Computed values

Within r2SCAN+rVV10, C₁₆H₁₅BrCl₃NO₂ [P-1] is found to have a CBM effective mass of 13.00 m_0. Within r2SCAN+rVV10, C₈H₈AgF₃N₄O₃S [P-1] is found to have a CBM effective mass of 19.00 m_0. Within DFT-r2SCAN, Sr₂YPaN₄ [P2/m] is found to have a CBM effective mass of 0.49 m_0. Within DFT-r2SCAN, elpasolite Cs2NaBiF6 [Fm-3m] is found to have a CBM effective mass of 3.20 m_0. Ca₃Ga₂Si₃O₁₂ garnet was studied in DFT-r2SCAN, where its CBM effective mass equals 0.45 m_0. LaMn₂AmO₆ [Pmc2₁] was studied in r2SCAN+U, where its CBM effective mass equals 1.00 m_0. Within r2SCAN+rVV10, K₂BaHgCl₆ [R3] is found to have a CBM effective mass of 1.20 m_0. HgC₃NH₄Br₂ [P-1] was studied in r2SCAN+rVV10, where its CBM effective mass equals 1.90 m_0. Na₃CoSc₃O₈ [R-3m] was studied in r2SCAN+U, where its CBM effective mass equals 1.70 m_0. Within HSE06+SOC, Bi₂Se₂S [R3m] is found to have a CBM effective mass of 0.18 m_0. Within DFT-r2SCAN, 57R-carborundum [R3m] is found to have a CBM effective mass of 0.50 m_0. Experiment gives SiC (phase not stated) an electron mass of 0.6 m_e. Within DFT-r2SCAN, Ca₃CdON₂ [P4/mmm] is found to have a CBM effective mass of 0.79 m_0. Within r2SCAN+U, Li₂CuNiF₆ [P2₁/c] is found to have a CBM effective mass of 13.00 m_0. Within r2SCAN+U, Mn₂PaNbO₈ [P1] is found to have a CBM effective mass of 2.70 m_0. FrK₂Ag₃Sb₂ [R-3m] was studied in r2SCAN+rVV10, where its CBM effective mass equals 0.27 m_0. Within r2SCAN+rVV10, stannous sulfide (SnS) [P2₁2₁2₁] is found to have a CBM effective mass of 0.44 m_0. As measured, SnS (orthorhombic, Pnma) has an electron mass of 0.45 m_e (density-of-states). YSbBr₆ [C2] was studied in r2SCAN+rVV10, where its CBM effective mass equals 1.60 m_0. Within r2SCAN+rVV10, Tl₃Ce₂YSe₆ [C2/m] is found to have a CBM effective mass of 13.00 m_0. Ge₂SeS [Pmc2₁] was studied in r2SCAN+rVV10, where its CBM effective mass equals 0.34 m_0. Within DFT-r2SCAN, Fr₂LiPd₃F₁₂ [R-3m] is found to have a CBM effective mass of 2.20 m_0. Li₃B₅O₈(OH)₂ [P4₁2₁2] was studied in DFT-r2SCAN, where its CBM effective mass equals 0.66 m_0. Within DFT-r2SCAN, Cs2Ti(IO3)6 [R-3] is found to have a CBM effective mass of 7.30 m_0. Within DFT-r2SCAN, Rb2AsOF5 [I4mm] is found to have a CBM effective mass of 0.83 m_0. Within r2SCAN+rVV10, C13H8BrNOS [P21] is found to have a CBM effective mass of 34.00 m_0. Within DFT-r2SCAN, EuBi(PO₄)₂ [I-4m2] is found to have a CBM effective mass of 35.00 m_0. Ba₂SbI [R-3m] was studied in r2SCAN+rVV10, where its CBM effective mass equals 0.41 m_0. Within DFT-r2SCAN, ditantalum pentoxide (Ta₂O₅) [P2/m] is found to have a CBM effective mass of 0.86 m_0. Within r2SCAN+rVV10, C₁₂H₆N₄O₂Zn [Pc] is found to have a CBM effective mass of 5.70 m_0. MnZr(BO₃)₂ [R-3] was studied in r2SCAN+U, where its CBM effective mass equals 4.00 m_0. Within r2SCAN+U, TlFeIrO6 [P312] is found to have a CBM effective mass of 1.80 m_0. MoOF [P3m1] was studied in r2SCAN+U+rVV10, where its CBM effective mass equals 3.50 m_0. Ba₂CeBe₂As₄ [C2/m] was studied in r2SCAN+rVV10, where its CBM effective mass equals 22.00 m_0.